With HSE, we obtain for the Zr–F complex (Zr_Sc–F_O) in cubic Sc2O3 (space group Ia-3) (in its lowest form at each charge) (remark: not checked against measurements) a P_min (q = 0), lowest principal value of the elastic dipole tensor Pij (P > 0 for expansion) of 6.3 eV, a second-largest principal component of the elastic dipole tensor for charge state 0 (positive if the defect expands the lattice) of 8.7 eV and a largest principal value of the elastic dipole tensor in charge state 0 (positive for lattice expansion) of 9.8 eV.
With r²SCAN, we obtain for the H–Mg complex (H_i–Mg_Si) in 4H-SiC (in its lowest form at each charge) (remark: not checked against measurements) an algebraically smallest eigenvalue of Pij, the elastic dipole tensor, in the -1 charge state with EF at the valence-band edge (positive if the crystal expands) of 10.7 eV, an intermediate principal value of the force dipole tensor (elastic dipole, positive for dilation of the crystal) in the -1 charge state, EF at the valence band top of 14.9 eV and a largest principal elastic dipole component, q = -1, Fermi level referenced to and set at the VBM (positive sign for lattice dilation) of 17.5 eV.
With DD-r²SCAN, we obtain for the Sn–F complex (Sn_Ga–F_N) in alpha-GaN (in its lowest form at each charge) (remark: not checked against measurements) an algebraically smallest eigenvalue of Pij, the elastic dipole tensor, in the +1 charge state with EF at the valence-band edge (positive if the crystal expands) of 11.3 eV, an intermediate principal value of the force dipole tensor (elastic dipole, positive for dilation of the crystal) in the +1 charge state, EF at the valence band top of 13.7 eV and a largest principal elastic dipole component, q = +1, Fermi level referenced to and set at the VBM (positive sign for lattice dilation) of 17.4 eV.
With HSE, we obtain for F on O's site next to Zr on La's site in hexagonal La2O3 (space group P-3m1) (in its lowest form at each charge) (remark: not checked against measurements) an algebraically smallest eigenvalue of Pij, the elastic dipole tensor, in the +2 charge state with EF at the valence-band edge (positive if the crystal expands) of -5.9 eV, an intermediate principal value of the force dipole tensor (elastic dipole, positive for dilation of the crystal) in the +2 charge state, EF at the valence band top of -2.9 eV and a largest principal elastic dipole component, q = +2, Fermi level referenced to and set at the VBM (positive sign for lattice dilation) of 1.0 eV.
With DD-r²SCAN, we obtain for the Li–Ge complex (Li_Al–Ge_Al) in 2H-AlN (in its lowest form at each charge) (remark: the spin is unsure; not checked against measurements) an algebraically smallest eigenvalue of Pij, the elastic dipole tensor, in the +1 charge state with EF at the valence-band edge (positive if the crystal expands) of 2.1 eV, an intermediate principal value of the force dipole tensor (elastic dipole, positive for dilation of the crystal) in the +1 charge state, EF at the valence band top of 5.4 eV and a largest principal elastic dipole component, q = +1, Fermi level referenced to and set at the VBM (positive sign for lattice dilation) of 11.2 eV.
Calculations on the H–La complex (H_i–La_Al) in alpha-Al2O3 (in its lowest form at each charge) with r²SCAN (remark: not checked against measurements) yield an algebraically smallest eigenvalue of Pij, the elastic dipole tensor, in the +1 charge state with EF at the valence-band edge (positive if the crystal expands) of 29.6 eV, an intermediate principal value of the force dipole tensor (elastic dipole, positive for dilation of the crystal) in the +1 charge state, EF at the valence band top of 34.7 eV and a largest principal elastic dipole component, q = +1, Fermi level referenced to and set at the VBM (positive sign for lattice dilation) of 38.2 eV.
Calculations on the vacancy–La complex (V_F–La_Ca) in fluorite CaF2 (in its lowest form at each charge) with r²SCAN (remark: the supercell may bias an open shell's anisotropy; not checked against measurements) yield an algebraically smallest eigenvalue of Pij, the elastic dipole tensor, in the +1 charge state with EF at the valence-band edge (positive if the crystal expands) of 5.2 eV, an intermediate principal value of the force dipole tensor (elastic dipole, positive for dilation of the crystal) in the +1 charge state, EF at the valence band top of 6.1 eV and a largest principal elastic dipole component, q = +1, Fermi level referenced to and set at the VBM (positive sign for lattice dilation) of 6.1 eV.
Calculations on an Au-on-Sn substitution in rutile SnO2 (in its lowest form at each charge) with HSE (remark: the supercell may bias an open shell's anisotropy; not checked against measurements) yield a P_min (q = 0), lowest principal value of the elastic dipole tensor Pij (P > 0 for expansion) of -4.2 eV, a second-largest principal component of the elastic dipole tensor for charge state 0 (positive if the defect expands the lattice) of -1.4 eV and a largest principal value of the elastic dipole tensor in charge state 0 (positive for lattice expansion) of 6.1 eV.
Calculations on Cd on Ge's site in diamond-cubic Ge (space group Fd-3m) (in its lowest form at each charge) with DD-r²SCAN yield an algebraically smallest eigenvalue of Pij, the elastic dipole tensor, in the -1 charge state with EF at the valence-band edge (positive if the crystal expands) of 0.1 eV, an intermediate principal value of the force dipole tensor (elastic dipole, positive for dilation of the crystal) in the -1 charge state, EF at the valence band top of 7.6 eV and a largest principal elastic dipole component, q = -1, Fermi level referenced to and set at the VBM (positive sign for lattice dilation) of 7.6 eV.
Calculations on the Ti–Mg complex (Ti_Hf–Mg_Hf) in polar orthorhombic HfO2 (space group Pca21) (in its lowest form at each charge) with DD-r²SCAN (remark: the pair may not be bound; the supercell may bias an open shell's anisotropy; not checked against measurements) yield an algebraically smallest eigenvalue of Pij, the elastic dipole tensor, in the -3 charge state with EF at the valence-band edge (positive if the crystal expands) of -0.7 eV, an intermediate principal value of the force dipole tensor (elastic dipole, positive for dilation of the crystal) in the -3 charge state, EF at the valence band top of 7.4 eV and a largest principal elastic dipole component, q = -3, Fermi level referenced to and set at the VBM (positive sign for lattice dilation) of 9.2 eV.
Calculations on the Li–Be complex (Li_Ga–Be_Ga) in β-Ga2O3 (in its lowest form at each charge) with HSE (remark: not checked against measurements) yield an algebraically smallest eigenvalue of Pij, the elastic dipole tensor, in the -1 charge state with EF at the valence-band edge (positive if the crystal expands) of -0.9 eV, an intermediate principal value of the force dipole tensor (elastic dipole, positive for dilation of the crystal) in the -1 charge state, EF at the valence band top of 0.6 eV and a largest principal elastic dipole component, q = -1, Fermi level referenced to and set at the VBM (positive sign for lattice dilation) of 2.7 eV.
With DD-r²SCAN, we obtain for the H–S complex (H_i–S_C) in C (space group Fd-3m) (in its lowest form at each charge) an algebraically smallest eigenvalue of Pij, the elastic dipole tensor, in the -1 charge state with EF at the valence-band edge (positive if the crystal expands) of 14.3 eV, an intermediate principal value of the force dipole tensor (elastic dipole, positive for dilation of the crystal) in the -1 charge state, EF at the valence band top of 22.5 eV and a largest principal elastic dipole component, q = -1, Fermi level referenced to and set at the VBM (positive sign for lattice dilation) of 63.7 eV.
With r²SCAN, we obtain for the H–Be complex (H_i–Be_B) in c-BN (in its lowest form at each charge) (remark: not checked against measurements) a P_min (q = 0), lowest principal value of the elastic dipole tensor Pij (P > 0 for expansion) of 7.8 eV, a second-largest principal component of the elastic dipole tensor for charge state 0 (positive if the defect expands the lattice) of 12.9 eV and a largest principal value of the elastic dipole tensor in charge state 0 (positive for lattice expansion) of 17.7 eV.
With r²SCAN, we obtain for the H–Si complex (H_i–Si_As) in zincblende GaAs (in its lowest form at each charge) a P_min (q = 0), lowest principal value of the elastic dipole tensor Pij (P > 0 for expansion) of 3.1 eV, a second-largest principal component of the elastic dipole tensor for charge state 0 (positive if the defect expands the lattice) of 3.1 eV and a largest principal value of the elastic dipole tensor in charge state 0 (positive for lattice expansion) of 6.1 eV.
Calculations on the vacancy–Al complex (V_O–Al_Ge) in argutite (GeO2) (in its lowest form at each charge) with HSE (remark: not checked against measurements) yield an algebraically smallest eigenvalue of Pij, the elastic dipole tensor, in the -1 charge state with EF at the valence-band edge (positive if the crystal expands) of -6.8 eV, an intermediate principal value of the force dipole tensor (elastic dipole, positive for dilation of the crystal) in the -1 charge state, EF at the valence band top of 0.8 eV and a largest principal elastic dipole component, q = -1, Fermi level referenced to and set at the VBM (positive sign for lattice dilation) of 8.2 eV.
Calculations on the Sr–C complex (Sr_Zr–C_O) in monoclinic ZrO2 (space group P21/c) (in its lowest form at each charge) with DD-r²SCAN (remark: not checked against measurements) yield an algebraically smallest eigenvalue of Pij, the elastic dipole tensor, in the +2 charge state with EF at the valence-band edge (positive if the crystal expands) of 10.0 eV, an intermediate principal value of the force dipole tensor (elastic dipole, positive for dilation of the crystal) in the +2 charge state, EF at the valence band top of 22.2 eV and a largest principal elastic dipole component, q = +2, Fermi level referenced to and set at the VBM (positive sign for lattice dilation) of 25.4 eV.